First-principles data

| compound | case | method | remark | ΔBE(In 3d) relative to the In mean in the defect-free film [eV] |
|---|---|---|---|---|
| In2O3 with an amorphous structure | In atom (with a share of the trapped electrons; neighbours O at 2.12, 2.13, 2.24 and 2.57 Å; nearest metal In at 2.86 Å; 1.87 Å from the defect) at an O vacancy (charge 0; the missing O was bonded to 4 In; nearest metals In at 1.9 Å, In at 2.1 Å, In at 2.3 Å, In at 2.8 Å and In at 3.9 Å) | LAK ΔSCF on r²SCAN geometries | not checked against measurements; a learned potential made the glass; the structure isn't a minimum in HSE06; it may ionize in a larger cell | -0.34 |
| amorphous phase of In-Ga-Zn-O with 3:1:1 cation stoichiometry | In atom (neighbours O at 2.05, 2.09, 2.15 and 2.18 Å; H at 1.81 Å; nearest metal Zn at 3.08 Å; 1.81 Å from the defect) at interstitial H (charge -1; as H on metal; nearest metals In at 1.8 Å, In at 1.9 Å, In at 3.1 Å, In at 3.3 Å and Ga at 3.4 Å) | LAK ΔSCF on r²SCAN geometries | not checked against measurements; a learned potential made the glass; usually not the lowest form at this charge; without the cell's charged background, about 0.2 eV higher per unit of positive charge | -0.35 |
| amorphous phase of In-Ga-Zn-O with 2:1:3 cation stoichiometry | In atom (with a share of the trapped electrons; neighbours O at 2.06, 2.19, 2.30 and 2.64 Å; nearest metal In at 2.73 Å; 1.56 Å from the defect) at an O vacancy with one H 2.2 Å away (charge -1; as H on metal; the missing O was bonded to 1 Ga and 2 Zn; the metals nearest to the vacant site are In at 1.6 Å, In at 1.8 Å, Ga at 2.5 Å, Zn at 2.6 Å and Zn at 3.2 Å) | r²SCAN ΔSCF | not checked against measurements; a learned potential made the glass; the structure isn't a minimum in HSE06; metals trap two of the electrons, and in HSE06 such forms are almost never as stable as charge +1; includes a lasting rearrangement of the glass; without the cell's charged background, about 0.2 eV higher per unit of positive charge | -0.11 |